Simulation summary

ωB97M-V//ωB97X-D3(BJ) run on gaseous AsH2(SH), name: (sulfanyl)arsine finished: S 3p share of the orbital emptied by vertical ionization = 91 %, H 1s share of the orbital emptied by vertical ionization = 7 %, root-mean-square radius of the orbital emptied by vertical ionization = 1.5 Å
ωB97M-V//ωB97X-D3(BJ) run on gaseous ZnEt(SH), name: ethyl(sulfanyl)zinc finished: S 3p share of the orbital emptied by vertical ionization = 97 %, root-mean-square radius of the orbital emptied by vertical ionization = 1.4 Å